{"formula": "MgPdPtZn", "sg": "I-4m2", "xc": "r²SCAN", "EFG tensor eigenvalue V_zz for Pt [×10²¹ V/m²]": 15.8, "EFG asymmetry (Pt)": 0.00}
{"formula": "SrCaAu2Zn2", "sg": "P-3m1", "xc": "r²SCAN", "EFG tensor eigenvalue V_zz for Au [×10²¹ V/m²]": 23.8, "EFG asymmetry (Au)": 0.00, "modulus of the gold nuclear quadrupole coupling e²Qq/h [MHz]": 315, "highest-frequency Au NQR line [MHz]": 158}
{"formula": "Ba2NH", "sg": "R-3m", "case": "Fe atom occupying a Ba lattice site", "xc": "r²SCAN with HSE06 band edges", "number of unpaired electrons in the +4 charge state": 2}
{"formula": "Cu3Si", "sg": "P6_3/mmc", "xc": "r²SCAN", "lowest bulk plasmon energy [eV]": 17.51}
{"formula": "Na3Cd2AsO6", "sg": "C2/m", "case": "interstitial As, in the growth that favours it most", "xc": "r²SCAN with HSE06 band edges", "formation energy for E_F in the middle of the band gap [eV]": 0.81}
{"formula": "LaZrNi10", "sg": "Pmmm", "xc": "r²SCAN + spin-orbit coupling", "La orbital moment for magnetization along the c axis [Bohr magnetons]": -0.006, "Zr orbital moment for magnetization along the c axis [Bohr magnetons]": -0.007}
{"formula": "Al0.5625Ga0.4375P0.25Sb0.75/In0.0625Al0.9375As0.9375Sb0.0625 heterojunction, strained to InP (110)", "xc": "HSE06 + spin-orbit coupling", "remark": "the electron barrier from the first layer into the second and hole barrier from the first layer into the second missed their lab checks", "band offset CBM(In0.0625Al0.9375As0.9375Sb0.0625) − CBM(Al0.5625Ga0.4375P0.25Sb0.75) [eV]": -0.132}
{"formula": "ScAuGa2", "sg": "Cmcm", "xc": "r²SCAN", "modulus of the gold nuclear quadrupole coupling e²Qq/h [MHz]": 121, "highest-frequency Au NQR line [MHz]": 63.7}